## Li2PdO2 [Immm]
phonons at Γ and the response to a field (r2SCAN+rVV10) results
AMSET input static dielectric constant ε_0: 10.3
ħω_po: 73 meV

## tetragonal Dy2O2Te [I4/mmm]
r2SCAN results
bulk elastic modulus: 89 GPa

## hexagonal Sc2MnNi3 [P6_3/mmc]
r2SCAN results
net magnetic moment μ: 0.59 Bohr magnetons per atom

## monoclinic BaV10O17 [C2/c]
r2SCAN+U, Reuss's bound at 300 K results
r2SCAN+U Reuss bulk modulus B_R at 300 K: 169.3 GPa

## monoclinic Na2Y2O(BO3)2 [P2_1/c]
r2SCAN results
net magnetic moment μ: 0.00 Bohr magnetons per atom

## tetragonal Zn2SnS4 [I-4]
r2SCAN results
net magnetic moment μ: 0.00 Bohr magnetons per atom

## monoclinic Ca2VO3 [C2/m], temperature: 300, grain: 20
Boltzmann equation in r2SCAN+U results
remark: without scattering by spins
Tr(κ_ph)/3 at 300 K from the phonon Boltzmann equation at the r2SCAN+U level: 20.31 W/(m K)
smallest principal value of the lattice thermal conductivity tensor at 300 K from the Boltzmann transport equation with r²SCAN+U: 19.58 W/(m K)
κ_L,max/κ_L,min at 300 K from the r²SCAN+U phonon BTE: 1.10
r2SCAN+U direction-averaged lattice thermal conductivity κ_L for 20 nm grains at 300 K: 6.2 W/(m K)

## hexagonal BaSnGe3O9 [P-6c2]
r2SCANh results
computed band gap: 4.71 eV

## rhombohedral ZnTe6O13 [R-3]
r2SCAN results
ΔH_f: -1.12 eV atom⁻¹

## monoclinic Zn2Ge2AsP3 [C2]
AMSET without the carriers' screening of phonons (r2SCAN's bands fitted to HSE06's, with spin-orbit coupling) results
Fröhlich scattering fraction for electrons in the impurity-free crystal at 300 K: 88 %
best-to-worst-axis S²σ ratio at 300 K from AMSET, at the electron concentration that maximizes the best-axis S²σ: 1.2
peak n-type thermoelectric power factor S²σ at 300 K along the most favorable axis, from AMSET: 57.2 μW/(cm K²)
σ (AMSET, n_e = 10¹⁹ cm⁻³, T = 300 K): 323 S/cm
AMSET-calculated mobility at 300 K for an electron concentration of 10¹⁹ cm⁻³: 202 cm²/(V s)

## monoclinic InNbO4 [C2/m]
r2SCAN results
theoretical density: 5.26 g/cc
E_hull (compound itself excluded from the hull): 45 meV/atom
cohesive energy: 5.83 eV atom⁻¹

## (100) monoclinic OsSbTe surface [P2_1/c]
r2SCAN+rVV10 results
E_surf: 1.12 J/m2

## (011) monoclinic LaZnGe2 surface [P2_1/m]
r2SCAN results
E_surf: 0.81 J/m2

## HP-LaPtSn
PBEsol results
ΔH_f: -1.08 eV atom⁻¹

## tetragonal Mo5As4 [I4/m], gap: HSE06, wavelength: 365, period: 100, width: 30, height: 150
an index that was given by hand results
remark: with an index that was given by hand
extinction ratio of the wire grid at 365 nm: 35.9 dB
365 nm transmittance as a wire-grid polarizer: 66 %
refractive index n of the film at 365 nm: 2.80
film k at 365 nm: 3.29

## clinopyroxene NaMnGe2O6
r2SCAN results
computed E_g^dir: 0.85 eV

## (100) orthorhombic In2HfO5 surface [Pnma]
r2SCAN results
E_surf: 1.09 J/m2

## wolframite-type MgWO4
r2SCAN results
ΔH_f: -2.65 eV atom⁻¹
measured: formation enthalpy -1517 kJ/mol (298 K)

## (20-21) hexagonal LuNi5 surface [P6/mmm]
r2SCAN results
E_surf: 2.18 J/m2

## monoclinic Zn3Ta2O8 [C2/c]
r2SCAN, quasi-harmonic to first order results
r2SCAN Grüneisen parameter γ at 300 K: 0.36
constant-volume thermal pressure coefficient at 300 K from the r2SCAN functional: 0.94 MPa/K

## antiperovskite Ce3InC
r2SCAN+rVV10 results
maximum on-site magnetic moment: 0.70 μ_B
μ_0M: 0.23 T
Fermi-level spin polarization magnitude: 42 %
min(E_non-FM) − E_FM: 17 meV per magnetic atom

## (110) tetragonal ScHf2Sb surface [I-4]
r2SCAN results
E_surf: 1.26 J/m2

## monoclinic Ti5NbC5 [C2/m]
r2SCAN+rVV10 results
V/N: 11.2 Å³/atom

## triclinic LuMoO4 [P-1]
r2SCAN0 results
net magnetic moment μ: 0.00 Bohr magnetons per atom